Relaxed structures from a DFT study of the reaction SiH2Cl* → SiH2* + Cl* (decomposition of an adsorbed fragment; the group's Cl moves to a surface Si atom that is three or more bonds from its site, and its Si atom bonds to a surface Si atom that is two bonds from its site) at the two atoms of one dimer (Si-SiH2Cl and Si-Cl) on otherwise clean Si(001)-2×1, with one Ge atom in the nearest like top site that isn't bonded to the site

They can include metastable forms and reference structures, such as a clean host or a free molecule. Learned potentials proposed many of the starting structures, and made any amorphous part.

A slab (Cl2GeH36Si112), relaxed in r2SCAN+rVV10 with the first 64 atoms held:
151
Lattice="15.3748 0 0 0 15.3748 0 0 0 25" pbc="T T F"
H 1.922 0.789 6
H 5.766 0.789 6
H 9.609 0.789 6
H 13.453 0.789 6
H 1.922 3.055 6
H 5.766 3.055 6
H 9.609 3.055 6
H 13.453 3.055 6
H 1.922 4.633 6
H 5.766 4.633 6
H 9.609 4.633 6
H 13.453 4.633 6
H 1.922 6.899 6
H 5.766 6.899 6
H 9.609 6.899 6
H 13.453 6.899 6
H 1.922 8.476 6
H 5.766 8.476 6
H 9.609 8.476 6
H 13.453 8.476 6
H 1.922 10.742 6
H 5.766 10.742 6
H 9.609 10.742 6
H 13.453 10.742 6
H 1.922 12.32 6
H 5.766 12.32 6
H 9.609 12.32 6
H 13.453 12.32 6
H 1.922 14.586 6
H 5.766 14.586 6
H 9.609 14.586 6
H 13.453 14.586 6
Si 1.922 1.922 6.968
Si 5.766 1.922 6.968
Si 9.609 1.922 6.968
Si 13.453 1.922 6.968
Si 1.922 5.766 6.968
Si 5.766 5.766 6.968
Si 9.609 5.766 6.968
Si 13.453 5.766 6.968
Si 1.922 9.609 6.968
Si 5.766 9.609 6.968
Si 9.609 9.609 6.968
Si 13.453 9.609 6.968
Si 1.922 13.453 6.968
Si 5.766 13.453 6.968
Si 9.609 13.453 6.968
Si 13.453 13.453 6.968
Si 0 1.922 8.327
Si 3.844 1.922 8.327
Si 7.687 1.922 8.327
Si 11.531 1.922 8.327
Si 0 5.766 8.327
Si 3.844 5.766 8.327
Si 7.687 5.766 8.327
Si 11.531 5.766 8.327
Si 0 9.609 8.327
Si 3.844 9.609 8.327
Si 7.687 9.609 8.327
Si 11.531 9.609 8.327
Si 0 13.453 8.327
Si 3.844 13.453 8.327
Si 7.687 13.453 8.327
Si 11.531 13.453 8.327
Si 7.651 -0.001 9.707
Si 15.317 -0.001 9.68
Si 3.889 3.848 9.69
Si 7.645 3.847 9.687
Si 11.544 3.849 9.707
Si 15.341 3.842 9.692
Si 3.882 7.68 9.674
Si 7.647 7.682 9.683
Si 11.585 7.674 9.659
Si 15.343 7.686 9.665
Si 3.879 11.537 9.67
Si 7.651 11.533 9.667
Si 11.591 11.547 9.669
Si 15.355 11.536 9.689
Si 3.874 15.372 9.7
Si 11.545 15.368 9.703
Si 1.893 -0.001 10.944
Si 1.918 7.687 10.925
Si 9.634 7.651 10.906
Si 9.624 11.568 10.898
Si 1.931 3.848 10.957
Si 9.576 3.871 10.994
Si 1.941 11.526 10.959
Si 9.597 15.363 11.012
Si 13.447 3.831 11.144
Si 5.753 7.665 11.132
Si 13.464 7.684 11.103
Si 5.762 11.542 11.102
Si 13.47 11.553 11.135
Si 13.437 15.368 11.143
Si 5.774 3.853 11.152
Si 5.764 15.369 11.169
Si 9.711 9.611 12.108
Si 1.913 1.918 12.279
Si 9.583 1.94 12.316
Si 1.942 5.782 12.26
Si 9.53 5.803 12.337
Si 1.976 9.591 12.264
Si 9.59 13.413 12.334
Si 1.912 13.456 12.28
Si 13.448 5.772 12.517
Si 5.743 9.619 12.469
Si 13.486 9.607 12.491
Si 5.764 1.929 12.561
Si 13.448 1.911 12.562
Si 5.773 5.766 12.586
Si 5.761 13.425 12.566
Si 13.434 13.459 12.575
Si 7.868 9.61 13.465
Si 0.123 9.571 13.748
Si 11.451 9.618 13.685
Si 0.101 1.797 13.822
Si 11.425 1.828 13.832
Si 3.734 2.025 13.808
Si 7.768 2.031 13.849
Si 3.721 5.696 13.785
Si 0.099 5.809 13.761
Si 11.424 5.806 13.775
Si 3.758 9.669 13.797
Si 3.732 13.341 13.81
Si 11.392 13.483 13.831
Si 0.098 13.57 13.823
Si 7.764 5.781 13.925
Si 7.755 13.318 13.893
Si 1.019 3.81 14.541
Si 1.038 11.564 14.539
Si 2.857 15.371 14.549
Si 10.503 3.828 14.592
Si 8.66 15.372 14.575
Si 3.191 7.679 14.946
Si 10.753 7.753 14.93
Si 0.784 7.692 15.003
Si 8.354 7.877 14.971
Si 8.45 11.297 14.997
Si 10.843 11.486 14.97
Si 3.229 3.862 15.231
Si 3.25 11.506 15.24
Si 10.879 15.353 15.213
Si 0.633 15.371 15.284
Ge 8.231 3.871 15.428
H 0.25 7.7 16.393
H 11.391 11.406 16.355
H 6.179 9.649 16.455
Si 7.667 9.6 16.512
Cl 3.902 7.638 16.902
Cl 11.551 7.802 16.856
H 8.098 9.589 17.938

A slab (Cl2GeH34Si112), relaxed in r2SCAN+rVV10 with the first 64 atoms held:
149
Lattice="15.3748 0 0 0 15.3748 0 0 0 25" pbc="T T F"
H 1.922 0.789 6
H 5.766 0.789 6
H 9.609 0.789 6
H 13.453 0.789 6
H 1.922 3.055 6
H 5.766 3.055 6
H 9.609 3.055 6
H 13.453 3.055 6
H 1.922 4.633 6
H 5.766 4.633 6
H 9.609 4.633 6
H 13.453 4.633 6
H 1.922 6.899 6
H 5.766 6.899 6
H 9.609 6.899 6
H 13.453 6.899 6
H 1.922 8.476 6
H 5.766 8.476 6
H 9.609 8.476 6
H 13.453 8.476 6
H 1.922 10.742 6
H 5.766 10.742 6
H 9.609 10.742 6
H 13.453 10.742 6
H 1.922 12.32 6
H 5.766 12.32 6
H 9.609 12.32 6
H 13.453 12.32 6
H 1.922 14.586 6
H 5.766 14.586 6
H 9.609 14.586 6
H 13.453 14.586 6
Si 1.922 1.922 6.968
Si 5.766 1.922 6.968
Si 9.609 1.922 6.968
Si 13.453 1.922 6.968
Si 1.922 5.766 6.968
Si 5.766 5.766 6.968
Si 9.609 5.766 6.968
Si 13.453 5.766 6.968
Si 1.922 9.609 6.968
Si 5.766 9.609 6.968
Si 9.609 9.609 6.968
Si 13.453 9.609 6.968
Si 1.922 13.453 6.968
Si 5.766 13.453 6.968
Si 9.609 13.453 6.968
Si 13.453 13.453 6.968
Si 0 1.922 8.327
Si 3.844 1.922 8.327
Si 7.687 1.922 8.327
Si 11.531 1.922 8.327
Si 0 5.766 8.327
Si 3.844 5.766 8.327
Si 7.687 5.766 8.327
Si 11.531 5.766 8.327
Si 0 9.609 8.327
Si 3.844 9.609 8.327
Si 7.687 9.609 8.327
Si 11.531 9.609 8.327
Si 0 13.453 8.327
Si 3.844 13.453 8.327
Si 7.687 13.453 8.327
Si 11.531 13.453 8.327
Si 7.654 -0.001 9.707
Si 15.319 -0.001 9.679
Si 3.89 3.848 9.689
Si 7.647 3.847 9.686
Si 11.542 3.849 9.707
Si 15.341 3.842 9.692
Si 3.875 7.68 9.677
Si 7.642 7.681 9.68
Si 11.58 7.674 9.659
Si 15.343 7.685 9.667
Si 3.882 11.536 9.669
Si 7.657 11.534 9.67
Si 11.59 11.547 9.67
Si 15.356 11.535 9.689
Si 3.878 15.372 9.698
Si 11.544 15.368 9.704
Si 1.897 0 10.94
Si 9.628 7.647 10.904
Si 1.912 7.688 10.938
Si 9.629 11.566 10.908
Si 1.933 3.848 10.955
Si 9.576 3.871 10.995
Si 1.944 11.525 10.957
Si 9.597 15.36 11.016
Si 13.446 3.832 11.141
Si 5.776 3.853 11.149
Si 5.749 7.663 11.13
Si 13.461 7.684 11.101
Si 5.765 11.544 11.101
Si 13.47 11.555 11.133
Si 13.439 15.371 11.141
Si 5.766 15.369 11.167
Si 9.709 9.604 12.111
Si 1.918 1.918 12.273
Si 9.584 1.94 12.315
Si 1.945 5.779 12.271
Si 9.528 5.803 12.337
Si 1.98 9.594 12.276
Si 9.593 13.409 12.349
Si 1.919 13.457 12.274
Si 13.439 5.772 12.513
Si 5.743 9.618 12.463
Si 13.48 9.608 12.486
Si 5.766 1.93 12.559
Si 13.449 1.913 12.559
Si 5.776 5.764 12.584
Si 5.764 13.428 12.565
Si 13.443 13.462 12.572
Si 7.863 9.605 13.463
Si 11.455 9.616 13.687
Si 0.105 1.799 13.813
Si 11.426 1.837 13.826
Si 3.736 2.028 13.805
Si 7.769 2.033 13.848
Si 3.729 5.692 13.789
Si 0.083 5.804 13.766
Si 11.419 5.811 13.776
Si 0.108 9.577 13.753
Si 3.768 9.673 13.801
Si 3.735 13.342 13.806
Si 11.41 13.499 13.836
Si 0.106 13.572 13.815
Si 7.764 5.782 13.926
Si 7.753 13.318 13.9
Si 1.02 3.813 14.538
Si 1.04 11.563 14.538
Si 2.864 15.373 14.548
Si 8.659 -0.001 14.571
Si 10.5 3.833 14.588
Si 0.808 7.693 14.945
Si 3.211 7.68 14.942
Si 10.753 7.755 14.938
Si 10.825 11.495 14.917
Si 8.354 7.876 14.972
Si 8.448 11.295 14.994
Si 3.234 3.86 15.237
Si 3.255 11.51 15.243
Si 10.879 15.366 15.211
Si 0.639 15.373 15.276
Ge 8.231 3.872 15.427
H 6.171 9.653 16.413
Si 7.657 9.601 16.504
Cl 3.917 7.639 16.899
Cl 11.545 7.791 16.865
H 8.059 9.587 17.938
